Computed values

1. Ti4SiN3 in P63/mmc: r²SCAN Ti 3d electron count per atom (filled states) 2.6, band center ε_3d − EF of occupied Ti states -3.62 eV, Si 3p electron count per atom (filled states) 2.9, band center ε_3p − EF of occupied Si states -3.93 eV, N 2p electron count per atom (filled states) 4.2, band center ε_2p − EF of occupied N states -5.74 eV
2. GaAlP2 in P-4m2: r²SCAN Ga 4s electron count per atom (filled states) 1.0, barycentre of the filled part of the Ga 4s band referenced to the valence band edge Ev -6.97 eV, Ga 4p electron count per atom (filled states) 1.9, Al 3p electron count per atom (filled states) 1.7, P 3p electron count per atom (filled states) 3.9, barycentre of the filled part of the P 3p band referenced to the valence band edge Ev -2.72 eV
3. monoclinic PbLi4GeO6 in C2, no. 5: r²SCAN Pb 6s electron count per atom (filled states) 0.9, barycentre of the filled part of the Pb 6s band referenced to the valence band edge Ev -6.87 eV, Pb 6p electron count per atom (filled states) 0.9, barycentre of the filled part of the Pb 6p band referenced to the valence band edge Ev -3.34 eV, Ge 4s electron count per atom (filled states) 0.6, barycentre of the filled part of the Ge 4s band referenced to the valence band edge Ev -6.70 eV
4. K4Cu3MgF12 in Cmmm: r²SCAN+U K 3p electron count per atom (filled states) 6.0, barycentre of the filled part of the K 3p band referenced to the valence band edge Ev -11.06 eV, Cu 3d electron count per atom (filled states) 9.1, barycentre of the filled part of the Cu 3d band referenced to the valence band edge Ev -3.54 eV, F 2p electron count per atom (filled states) 5.8, barycentre of the filled part of the F 2p band referenced to the valence band edge Ev -3.08 eV
5. monoclinic lanthanum gallium silicide La2Ga3Si2 in C2/m, no. 12: r²SCAN Ga 4p electron count per atom (filled states) 1.8, band center ε_4p − EF of occupied Ga states -2.90 eV, Si 3p electron count per atom (filled states) 2.7, band center ε_3p − EF of occupied Si states -3.13 eV
6. orthorhombic intermetallic SrLaPt10 in Pmmm, no. 47: r²SCAN La 5d electron count per atom (filled states) 2.0, band center ε_5d − EF of occupied La states -3.38 eV, La 4f electron count per atom (filled states) 0.2, band center ε_4f − EF of occupied La states -2.16 eV, Pt 5d electron count per atom (filled states) 9.0, band center ε_5d − EF of occupied Pt states -3.25 eV
7. Cu2PdSe3 in C2/m: r²SCAN Cu 3d electron count per atom (filled states) 9.6, band center ε_3d − EF of occupied Cu states -2.83 eV, Pd 4d electron count per atom (filled states) 8.9, band center ε_4d − EF of occupied Pd states -3.43 eV, Se 4p electron count per atom (filled states) 4.5, band center ε_4p − EF of occupied Se states -3.58 eV
8. tetragonal protactinium plutonium oxide PaPu4O10 in I4/m, no. 87: r²SCAN+U Pa 6d electron count per atom (filled states) 1.5, band center ε_6d − EF of occupied Pa states -5.68 eV, Pa 5f electron count per atom (filled states) 1.5, band center ε_5f − EF of occupied Pa states -4.03 eV, Pu 6d electron count per atom (filled states) 1.3, band center ε_6d − EF of occupied Pu states -5.28 eV
9. tetragonal Al2Ir2NiCrV2 in P-4m2, no. 115: r²SCAN Ir 5d electron count per atom (filled states) 8.0, band center ε_5d − EF of occupied Ir states -4.12 eV, Al 3p electron count per atom (filled states) 2.5, band center ε_3p − EF of occupied Al states -4.28 eV
10. orthorhombic intermetallic La2Zn3Ga5 in Ibam, no. 72: r²SCAN La 5d electron count per atom (filled states) 2.3, band center ε_5d − EF of occupied La states -2.47 eV, La 4f electron count per atom (filled states) 0.2, band center ε_4f − EF of occupied La states -1.59 eV, Zn 3d electron count per atom (filled states) 9.9, band center ε_3d − EF of occupied Zn states -7.73 eV
11. BaZn2V2O8 in R-3: r²SCAN Ba 5p electron count per atom (filled states) 5.9, barycentre of the filled part of the Ba 5p band referenced to the valence band edge Ev -10.61 eV, Zn 3d electron count per atom (filled states) 9.9, barycentre of the filled part of the Zn 3d band referenced to the valence band edge Ev -4.28 eV, V 3d electron count per atom (filled states) 3.0, barycentre of the filled part of the V 3d band referenced to the valence band edge Ev -3.22 eV
12. tetragonal scandium hafnium tungsten oxide ScHfWO6 in P42nm, no. 102: r²SCAN+U O 2p electron count per atom (filled states) 4.9, barycentre of the filled part of the O 2p band referenced to the valence band edge Ev -3.90 eV
13. monoclinic intermetallic Sc8Ag2Al in C2/m, no. 12: r²SCAN Sc 3d electron count per atom (filled states) 1.9, band center ε_3d − EF of occupied Sc states -1.00 eV, Ag 4d electron count per atom (filled states) 9.7, band center ε_4d − EF of occupied Ag states -5.27 eV, Al 3p electron count per atom (filled states) 2.9, band center ε_3p − EF of occupied Al states -1.81 eV
14. orthorhombic barium palladium germanide Ba2PdGe in Amm2, no. 38: r²SCAN Ba 5p electron count per atom (filled states) 6.0, band center ε_5p − EF of occupied Ba states -14.15 eV, Pd 4d electron count per atom (filled states) 9.5, band center ε_4d − EF of occupied Pd states -2.89 eV, Ge 4s electron count per atom (filled states) 1.7, band center ε_4s − EF of occupied Ge states -8.01 eV
15. tetragonal scandium nickel ruthenium phosphide ScNiRuP2 in I-4m2, no. 119: r²SCAN P 3p electron count per atom (filled states) 3.6, band center ε_3p − EF of occupied P states -5.81 eV
16. tetragonal intermetallic Zr2PdIn in P4/mmm, no. 123: r²SCAN Zr 4d electron count per atom (filled states) 3.0, band center ε_4d − EF of occupied Zr states -1.76 eV, Pd 4d electron count per atom (filled states) 9.2, band center ε_4d − EF of occupied Pd states -3.59 eV, In 5s electron count per atom (filled states) 1.1, band center ε_5s − EF of occupied In states -6.02 eV